Computed values

| Formula | System | Theory | Remark | NQCC C_Q for Ga-71 [MHz] |
|---|---|---|---|---|
| melt-quenched amorphous InGaZnO4 (quench rate 270 K/ps) | Ga atom (bonded to 5 O; 3.53 Å from the defect) at an O vacancy holding two H (charge 0; as two H on metals; the missing O was bonded to 3 Zn; nearest metals Zn at 1.6 Å, Zn at 2.1 Å, Zn at 2.3 Å, Zn at 3.1 Å and In at 3.7 Å) | LAK on r²SCAN geometries | such values missed their lab check; a learned potential made the glass | 13.3 |